First-principles data

MACE-MPA-0 (machine-learned potential) predicts that Sc4SiGeTe2 (P2/m) has a mean atomic volume of 23 Å³/atom.

HSE predicts that Sr2TiBiS6 (R-3) has an average DOS within approximately ±0.2 eV of the Fermi level of 0.405 states/eV per atom.